Simulation summary

amorphous InGaZnO4 (cooled at 3 K/ps), O atom (bonded to 2 In, 1 Ga and 1 Zn; 3.84 Å from the defect) at an O vacancy (charge +2; the missing O was bonded to 2 In and 2 Ga; nearest metals Ga at 2.0 Å, Ga at 2.3 Å, In at 2.5 Å, In at 2.5 Å and Ga at 3.0 Å) | r2SCAN (remark: such values missed their lab check; a learned potential made the glass) | ¹⁷O quadrupole coupling constant (C_Q) 2.40 MHz | asymmetry parameter η of the electric field gradient tensor 0.53